Crystal, Case, Theory, Remark, Result
"hydroxylated monoclinic HfO2(-111), with 2.3 terminal OH and 2.3 bridging OH per nm²", "surface Hf atom (bonded to 6 O, and to 2 F of the adsorbate; 2.0 Å below the adsorbate-free surface's top heavy atom) beside the adsorbed product of the step O-MoF5* + H2O → O-MoF4(OH)* + HF (earlier: MoF6 binds at O-H and loses F as HF), coverage 0.76 per nm²", PBEsol ΔSCF on r²SCAN+rVV10 geometries, "its lab check passed, but had no case like this; the product may have lower forms; less sure for a transition metal in a compound", core-level Hf 4f7/2 binding-energy shift (relative to the substrate's own line) 0.34 eV
LiF(100), "reaction Li(PMe3)* + F* → Li vacancy + LiF(PMe3)(g) at a top Li atom (originally bonded to 5 F), 1.18 nm² cell", ωB97M-V//r²SCAN+rVV10, not checked against measurements, desorption energy of the etch product 3.82 eV